Calculated properties

* K2ZnPt2O6 (C2/m): r2SCAN shifted to the HSE06 gap onset of direct absorption at 1 per μm 3.81 eV, theoretical onset above band gap 0.13 eV, onset of direct absorption at 10 per μm 4.24 eV, direct absorption at 589 nm 0.00 per μm, efficiency of an ideal solar cell 0.5 μm thick by direct absorption 0.2 %